First-principles data

Compound; Symmetry; Functional; Result
Fr2NbAtBr5; I4mm, No. 107; r2SCAN+rVV10; "mh* (ab plane) 1.7 m_0; c-axis hole mass mh,c 1.8 m_0"
Rh3IrCu; P-1, No. 2; r²SCAN; "distance between nearest iridium atoms 2.61 Å; closest Rh–Ir contact distance 2.63 Å; closest Rh–Cu contact distance 2.64 Å; distance between nearest rhodium atoms 2.64 Å"
CrRh8; I4/mmm; r²SCAN; "400–700 nm absorption cross section per volume of a sphere in water in the small-particle limit 7.2 μm²/μm³; 700–1350 nm absorption cross section per volume of a sphere in water in the small-particle limit 1.8 μm²/μm³"
BaAuIn4; Cmcm, No. 63; r²SCAN; "average partial charge on barium by Bader partitioning 1.19 e; average partial charge on gold by Bader partitioning -1.17 e; average partial charge on indium by Bader partitioning 0.00 e"
MnPd4Au4; I4/mmm, No. 139; r²SCAN; theoretical fundamental gap including spin–orbit effects 0.00 eV
MgCu2-type YbPt2; -; r²SCAN; total magnetic moment per atom 0.00 μB/atom
Ni4CuAl5; P4/mmm; r²SCAN; "reflectivity at 450 nm 53 %; reflectivity at 550 nm 50 %; reflectivity at 633 nm 37 %; reflectivity at 650 nm 35 %"
BiGaCr2S6; P2_1/m, No. 11; HSE; theoretical E_gap 1.90 eV
Li2Cu2Br5; P-1; r2SCAN+rVV10; ΔEf -0.93 eV/atom
C16H14N4O2; P-1, No. 2; HSE; theoretical E_gap 2.14 eV
FeAlCrO4; C2/c, No. 15; r2SCAN+U; "modulus of rigidity 80.4 GPa; Young modulus 212 GPa; ν 0.32; mass per unit volume 4.67 g/cm³; bulk modulus B 197 GPa; AU 0.94"
BaRhIn3; Cmmm; r²SCAN; "real part ε1 of the complex permittivity for 633 nm light -2.5; imaginary part of the dielectric function at 633 nm 15"
GeVO4; I4_1md, No. 109; r2SCAN+U; bulk elastic modulus 259 GPa
TlPtF6; R-3, No. 148; r2SCAN shifted to the HSE06 gap; "theoretical blueshift of the absorption onset from the bandgap 0.12 eV; E_onset (direct absorption, α = 10/μm) 2.86 eV; 589 nm absorption coefficient due to k-conserving transitions 0.00 per μm; photovoltaic efficiency limit of a 0.5 μm film from direct optical transitions 8.6 %"
manganese gallium sulfide (MnGa2S4); I-42m, No. 121; r²SCAN; ΔEf -0.91 eV/atom
Mg2Au5Ge; Cmmm, No. 65; r²SCAN; "average Bader volume per Mg atom 5.7 Å³; average Bader volume per Au atom 22.2 Å³; average Bader volume per Ge atom 17.4 Å³"